Simulation summary

Calculations on a Ga atom (bonded to 4 O; 2.78 Å from the defect) at an O vacancy holding one H (charge -1; as H on metal; the missing O was bonded to 3 In and 1 Ga; nearest metals Ga at 2.0 Å, In at 2.3 Å, In at 2.3 Å, In at 2.4 Å and Ga at 2.8 Å) in amorphous 2:3:1 indium-gallium-zinc oxide with r²SCAN (remark: not checked against measurements; a learned potential made the glass; it may ionize in a larger cell; metals trap two of the electrons, and in HSE06 such forms are almost never as stable as charge +1; includes a lasting rearrangement of the glass; without the cell's charged background, about 0.2 eV higher per unit of positive charge; with the core hole its sign may differ) yield an initial-state gallium 1s core-electron binding energy minus its mean value in the film without defects of -0.26 eV and an initial-state gallium 1s core-electron binding energy minus that of the same atom without the defect of -0.01 eV. Calculations on a Ga atom (bonded to 4 O; 2.88 Å from the defect) at an O vacancy (charge 0; the missing O was bonded to 3 Ga; nearest metals Ga at 1.6 Å, Ga at 1.7 Å, Ga at 2.3 Å, Ga at 2.9 Å and Ga at 3.1 Å) in amorphous InGaO_x (In/Ga = 1/2) with r²SCAN (remark: not checked against measurements; a learned potential made the glass; with the core hole its sign may differ) yield an initial-state gallium 1s core-electron binding energy minus its mean value in the film without defects of -0.39 eV and an initial-state gallium 1s core-electron binding energy minus that of the same atom without the defect of -0.07 eV. With r²SCAN, we obtain for a Ga atom (bonded to 5 O; 3.72 Å from the defect) at an O vacancy holding one H (charge +1; as H on metal; the missing O was bonded to 1 In, 1 Ga and 1 Zn; nearest metals Ga at 1.9 Å, In at 2.2 Å, Zn at 2.2 Å, Ga at 3.4 Å and Ga at 3.6 Å) in amorphous 1:4:1 indium-gallium-zinc oxide (remark: not checked against measurements; a learned potential made the glass; without the cell's charged background, about 0.2 eV higher per unit of positive charge; with the core hole its sign may differ) an initial-state gallium 1s core-electron binding energy minus its mean value in the film without defects of -0.13 eV and an initial-state gallium 1s core-electron binding energy minus that of the same atom without the defect of 0.12 eV. With r²SCAN, we obtain for a Ga atom (bonded to 4 O; 3.86 Å from the defect) at an O vacancy (charge 0; the missing O was bonded to 3 Ga; nearest metals Ga at 1.4 Å, Ga at 1.5 Å, Ga at 2.3 Å, Ga at 3.3 Å and Ga at 3.3 Å) in amorphous Ga2O3 (remark: not checked against measurements; a learned potential made the glass; with the core hole its sign may differ) an initial-state gallium 1s core-electron binding energy minus its mean value in the film without defects of 0.36 eV and an initial-state gallium 1s core-electron binding energy minus that of the same atom without the defect of 0.22 eV. Calculations on a Ga atom (bonded to 4 O; to 5 O without the defect; 3.48 Å from the defect) at an O vacancy (charge +2; the missing O was bonded to 1 In and 2 Ga; nearest metals Ga at 2.1 Å, Ga at 2.3 Å, In at 2.4 Å, Ga at 3.1 Å and Ga at 3.2 Å) in amorphous InGaO_x (In/Ga = 1/5) with r²SCAN (remark: not checked against measurements; a learned potential made the glass; includes a lasting rearrangement of the glass; without the cell's charged background, about 0.2 eV higher per unit of positive charge; with the core hole its sign may differ) yield an initial-state gallium 1s core-electron binding energy minus its mean value in the film without defects of 0.29 eV and an initial-state gallium 1s core-electron binding energy minus that of the same atom without the defect of -0.19 eV. With r²SCAN, we obtain for a Ga atom (bonded to 4 O; 3.03 Å from the defect) at interstitial H (charge +1; as a hydroxyl; nearest metals Ga at 2.4 Å, Ga at 2.5 Å, Ga at 2.9 Å, Ga at 3.0 Å and Ga at 3.0 Å) in amorphous GaZnO_x (Ga/Zn = 5/1) (remark: not checked against measurements; a learned potential made the glass; without the cell's charged background, about 0.2 eV higher per unit of positive charge; with the core hole its sign may differ) an initial-state gallium 1s core-electron binding energy minus its mean value in the film without defects of 0.41 eV and an initial-state gallium 1s core-electron binding energy minus that of the same atom without the defect of 0.27 eV. With r²SCAN, we obtain for a Ga atom (with a share of the trapped electrons; neighbours O at 1.83, 1.89 and 1.96 Å; nearest metal Zn at 2.55 Å; 1.4 Å from the defect) at an O vacancy (charge 0; the missing O was bonded to 1 Ga and 3 Zn; nearest metals Ga at 1.4 Å, Zn at 1.6 Å, Zn at 2.2 Å, Zn at 2.3 Å and Zn at 3.2 Å) in amorphous GaZnO_x (Ga/Zn = 1/2) (remark: not checked against measurements; a learned potential made the glass; with the core hole its sign may differ) an initial-state gallium 1s core-electron binding energy minus its mean value in the film without defects of -0.51 eV and an initial-state gallium 1s core-electron binding energy minus that of the same atom without the defect of 0.16 eV.